{"compound": "rhombohedral Be2(BO3)F", "space_group": "R32", "method": "DFT-HSE06", "computed band gap Eg [eV]": 8.22}
{"compound": "tetragonal Zn2GeP2Se", "space_group": "I-4m2", "method": "DFT-r2SCAN", "computed band gap Eg [eV]": 0.72}
{"compound": "orthorhombic CsSrI3", "space_group": "Cmcm", "method": "G0W0 with spin-orbit coupling", "computed band gap Eg [eV]": 6.03}
{"compound": "monoclinic Cs8Zn3BeTi4O16", "space_group": "C2", "method": "DD-RSH-CAM with spin-orbit coupling", "computed band gap Eg [eV]": 7.35}
{"compound": "monoclinic Pd2P3S", "space_group": "P21", "method": "r²SCAN+rVV10", "computed band gap Eg [eV]": 0.00}
{"compound": "orthorhombic CaCu2O4", "space_group": "Pbcm", "method": "r²SCAN+U", "computed band gap Eg [eV]": 1.00}
{"compound": "MgSi2C2", "space_group": "P63/mmc", "method": "DFT-HSE06", "computed band gap Eg [eV]": 1.02}
{"compound": "spinel Ni2GeO4", "method": "DFT-HSE06", "computed band gap Eg [eV]": 3.88}
{"compound": "NaCu5S3", "space_group": "P6322", "method": "DFT-HSE06", "computed band gap Eg [eV]": 0.00, "lab value": "optical gap = 0.49 eV (hydrothermally synthesised, diffuse reflectance)"}
{"compound": "r-BS", "space_group": "R-3m", "method": "HSE06+D3", "computed band gap Eg [eV]": 2.78, "lab value": "optical gap = 3.1 eV (rhombohedral (r-BS), powder, absorption onset at 400 nm, p-type, UV-vis absorption)"}
{"compound": "monoclinic HgGaAlGeAs4", "space_group": "Pc", "method": "DFT-HSE06", "computed band gap Eg [eV]": 0.93}
{"compound": "cubic RaZrO3", "space_group": "Pm-3m", "method": "G0W0 with spin-orbit coupling", "computed band gap Eg [eV]": 5.08}
{"compound": "cubic Mg6Sn2NH", "space_group": "Fm-3m", "method": "DFT-HSE06", "computed band gap Eg [eV]": 0.00}
{"compound": "orthorhombic HfWB4", "space_group": "Pbam", "system": "spin-paired calculation", "method": "DFT-r2SCAN", "computed band gap Eg [eV]": 0.00}
{"compound": "ErMn2H6", "space_group": "F-43m", "method": "DFT-r2SCAN", "remark": "4f levels left out", "computed band gap Eg [eV]": 1.59}
{"compound": "Bi2SnTe4", "space_group": "R-3m", "method": "HSE06+D3", "computed band gap Eg [eV]": 0.74}